Q: What does r2SCAN give for a Zn atom (bonded to 4 O; 2.39 Å from the defect) at interstitial H (charge -1; as a hydroxyl; nearest metals Ga at 2.4 Å, In at 2.4 Å, Zn at 2.4 Å, In at 2.7 Å and Ga at 3.4 Å) in amorphous InGaZnO4 quenched at 3 K/ps (remark: not checked against measurements; a learned potential made the glass; metals trap two of the electrons, and in HSE06 such forms are almost never as stable as charge +1; includes a lasting rearrangement of the glass; without the cell's charged background, about 0.2 eV higher per unit of positive charge; with the core hole its sign may differ)?
A: The initial-state Zn 1s binding-energy shift (relative to its element's mean in the defect-free film) is -0.32 eV and the initial-state Zn 1s binding-energy shift (relative to the same atom without the defect) is 0.26 eV.